DFT results

DFT (PBEsol) run on (0001)-oriented hcp cadmium surface, 11.3 Å film finished: surface energy = 0.30 J/m² [measured: Cd (phase not stated): mean surface energy 0.675 J/m² (563 to 573 K)]
DFT (PBEsol) run on In3Ga2AlAsN5 [P3m1] finished: formation energy = -0.18 eV per atom
r2SCAN+D3(BJ)+SOC run on WTaS2Se2 [P3m1] finished: density of states within about 0.4 eV of the Fermi level = 0.330 states/eV per atom
DFT (PBEsol) run on Pd4TeS7 [R3] (remark: doubtful: it includes the strain energy of another functional's geometry) finished: energy of mixing from PdTe2 and PdS2 in the Pa-3 structure = 30.78 meV/atom
LAK run on (100)-oriented Ga2InPSb2 surface [I-4m2], 8.5 Å film (remark: doubtful: it includes the strain energy of another functional's geometry) finished: surface energy = 0.45 J/m²
r2SCAN meta-GGA run on (10-11)-oriented Sr4Ba surface [R-3m], 10.9 Å film finished: density of states within about 0.2 eV of the Fermi level = 1.502 states/eV per atom
DFT (PBE) run on (001)-oriented epsilon-bismuth oxide surface [Pccn], 8.4 Å film finished: ionization potential = 6.35 eV
DFT (PBE) run on (10-11)-oriented tr3-calcium disilicide surface, 16.1 Å film finished: work function = 3.84 eV
r2SCAN meta-GGA run on Ge3C [P3m1] (remark: doubtful) finished: density of states within about 0.4 eV of the Fermi level = 0.149 states/eV per atom
MS2 run on SiGe [R3m], Ga substituting for Si (next to 4 Si), 1 in 16 (remark: doubtful: it includes the strain energy of another functional's geometry) finished: substitution energy = 0.91 eV
PET-OMat-S (machine-learned potential) run on TiHfBN [R3m] finished: elastic constant C44 = 145.9 GPa
PBE+D3(BJ) run on Ga2In2SSe3 [P3m1], Br substituting for S, 1 in 4 finished: substitution energy = 0.70 eV
DFT-LDA run on Zn2NiMn [P4/mmm] (remark: without LO-TO splitting) finished: highest zone-center phonon frequency = 282 cm⁻¹
DFT (PBE) run on GeSi3O8 [C2], neutral O vacancy (site 4 of 4), 24-atom cell, from the pure elements (remark: doubtful: it includes the strain energy of another functional's geometry) finished: formation energy = 4.79 eV
AM05 run on fergusonite yttrium niobate, neutral Y-site vacancy, 24-atom cell finished: net spin moment of the cell = 2.99 μB, largest spin moment on one atom = 0.520 μB
PET-OMat-S (machine-learned potential) run on Fe3Mn [Cmmm] finished: formation energy = 0.03 eV per atom